Computed values

Within r2SCAN+rVV10, Gd2CICl (P3m1) (remark: the magnetic order is undecided) is found to have a net magnetic moment μ of 0.00 μB per atom.

Fe3Co4Si (Im-3m) was studied in PBE, where its net magnetic moment μ equals 1.78 μB per atom.

Within r2SCAN, Y2MgSi2 (P4/mbm) is found to have a net magnetic moment μ of 0.00 μB per atom.

NaRuF4 (Fdd2) was studied in r2SCAN, where its E_form equals -2.24 eV per atom.

Within HSE06, Hf2Nb2O9 (Ima2) is found to have a calculated direct band gap of 3.44 eV.

Within r2SCAN+U, Ca2NiMnO6 (R3) (remark: the magnetic order is undecided) is found to have a net magnetic moment μ of 0.30 μB per atom.

BiF3 (Ama2) was studied in PBEsol, where its mass per unit volume equals 8.04 g/cm³. In experiments on BiF3 (cubic D03 type, Fm-3m), the density is 8.73 g/cm³.

Within r2SCAN, RbMnFeS3 (C2/m) is found to have an E_form of -1.04 eV per atom.